DFT results

formula	symmetry	case	functional	remark	surface energy [J/m²]	experimental value
fcc Cu (110)	-	8.9 Å thick layer	PBEsol	-	1.9	Cu (Fm-3m): mean surface energy 1.67 J/m² (near melting point)
intermetallic Fe2CoPd (110)	P4/mmm	5.8 Å thick layer	LDA	doubtful: it includes the strain energy of another functional's geometry	2.7	-
chalcopyrite CuGaSe2 (110)	I-42d	3.9 Å thick layer	LDA	-	0.5	-
Al5As3InP3 (010)	Cm	12.0 Å thick layer	MACE-MPA-0 (machine-learned potential)	-	0.6	-
C2GeSi2Sn (100)	Imm2	4.7 Å thick layer	PBEsol	-	1.8	-
GeNiRuSi (001)	P21/m	19.4 Å thick layer	SevenNet-0 (machine-learned potential)	-	1.0	-
Ti2CN	P4/mmm	(110) surface, 4.3 Å film	SevenNet-0 (machine-learned potential)	-	1.6	-
B2NP (11-20)	P3m1	8.7 Å thick layer	optB88-vdW	doubtful: it includes the strain energy of another functional's geometry	0.1	-